Computed values

ωB97M-V//ωB97X-D3(BJ) gives the association complex formed by Co(CH$_{2}$CHCH$_{2}$)(CO)$_{3}$ and Al(CH$_{3}$)$_{2}$Cl in the gas phase before they exchange ligands to yield CoCl(CO)$_{3}$ and Al(CH$_{2}$CHCH$_{2}$)(CH$_{3}$)$_{2}$ (spin-zero state) (remark: not checked against measurements) a ΔH(298 K) relative to separated reactants of -40.5 kJ mol⁻¹.
PBE0-D3(BJ)//ωB97X-D3(BJ) gives the reactant complex of the gas-phase ligand exchange Rh(CH2CHCH2)3 + Al(C2H5)3 → Rh(CH2CHCH2)2(C2H5) + Al(CH2CHCH2)(C2H5)2 (singlet) (remark: not checked against measurements) a ΔH(298 K) relative to separated reactants of -29.8 kJ mol⁻¹.
ωB97M-V//ωB97X-D3(BJ) predicts that the product complex of the gas-phase ligand exchange AlCl3 + Al(C2H5)3 → Al(C2H5)Cl2 + Al(C2H5)2Cl (singlet) (remark: not checked against measurements) has a ΔH(298 K) relative to separated reactants of -168.0 kJ mol⁻¹.
PBE0-D3(BJ)//ωB97X-D3(BJ) predicts that the product complex of the gas-phase protolysis Ir(MeCp)(chd) + CH3OH → Ir(CH3O)(chd) + MeCpH (singlet; MeCpH: 1-methylcyclopentadiene, chd: 1,3-cyclohexadiene) (remark: not checked against measurements) has a ΔH(298 K) relative to separated reactants of 80.8 kJ mol⁻¹.
PBE0-D3(BJ)//ωB97X-D3(BJ) gives an intermediate of the gas-phase ligand exchange CoCl2 + AlH3 → CoHCl + AlH2Cl (quartet, with both the old and the new bonds) (remark: not checked against measurements) a ΔH(298 K) relative to separated reactants of -153.8 kJ mol⁻¹.
r2SCAN-D4//ωB97X-D3(BJ) gives the product complex of the gas-phase ligand exchange TaBr5 + Al(CH3)3 → Ta(CH3)Br4 + Al(CH3)2Br (singlet) (remark: not checked against measurements) a ΔH(298 K) relative to separated reactants of -102.8 kJ mol⁻¹.
r2SCAN-D4//ωB97X-D3(BJ) gives the reactant complex of the gas-phase ligand exchange SiCl(CH3)3 + BH3 → SiHCl(CH3)2 + BH2CH3 (singlet) (remark: not checked against measurements) a ΔH(298 K) relative to separated reactants of -30.9 kJ mol⁻¹.
PW6B95-D3(BJ)//ωB97X-D3(BJ) (ωB97X-V for some structures) gives the complex of Ru(C2H5)F4 with Zn(C2H5)F formed when RuF5 and Zn(C2H5)2 exchange ligands in the gas phase (spin multiplicity 4) (remark: not checked against measurements; spin-contaminated) a ΔH(298 K) relative to separated reactants of -315.7 kJ mol⁻¹.
PW6B95-D3(BJ)//ωB97X-D3(BJ) gives the product complex of the gas-phase abstraction Cu(acac)2 + OH → Cu(CH3C(O)CHC(CH2)O)(acac) + H2O (triplet; acac: acetylacetonate) (remark: not checked against measurements) a ΔH(298 K) relative to separated reactants of -125.8 kJ mol⁻¹.
PW6B95-D3(BJ)//ωB97X-D3(BJ) gives the reactant complex of the gas-phase protolysis AlH(CH3)2 + N2H4 → AlH(NH2NH)(CH3) + CH4 (singlet) (remark: not checked against measurements) a ΔH(298 K) relative to separated reactants of -107.7 kJ mol⁻¹.
ωB97M-V//ωB97X-D3(BJ) gives the reactant-side complex (gas-phase silylation, ScBr$_{3}$ + SiH$_{4}$ → Sc(SiH$_{3}$)Br$_{2}$ + HBr) (spin-zero state) (remark: not checked against measurements) a ΔH(298 K) relative to separated reactants of -40.2 kJ mol⁻¹.
PW6B95-D3(BJ)//ωB97X-D3(BJ) gives the reactant complex of the gas-phase protolysis Al(CH3)3 + HN(CH3)2 → Al(N(CH3)2)(CH3)2 + CH4 (singlet) (remark: not checked against measurements) a ΔH(298 K) relative to separated reactants of -112.2 kJ mol⁻¹.